With vdW-DF-cx, we obtain for a neutral S interstitial in trigonal W<sub>3</sub>NbS<sub>7</sub>Se in P3m1, trigonal (36-atom cell) (remark: doubtful: the cells may differ in a second way, such as a distortion that only some of them made, so their differences needn't come from the stated change) a density of states within about 0.4 eV of the Fermi level of 0.216 states/eV per atom.
Calculations on Y substituting for Ta (14-fold site) in tetragonal Ta<sub>2</sub>Se in P4/nmm, tetragonal (1 in 16) with rev-vdW-DF2 yield a density of states within about 0.4 eV of the Fermi level of 0.575 states/eV per atom.